DFT results

α-cristobalite silica (P4_12_12) by non-SCC DFTB (tight binding) -> energy relative to the Cc structure -4.70 meV/atom
Janus SnSSe by MACE-MPA-0+D3(BJ) (machine-learned potential) -> energy relative to the Cc structure -94.19 meV/atom
wurtzite SiGe (P63mc) by PBEsol -> energy relative to the Cc structure 16.71 meV/atom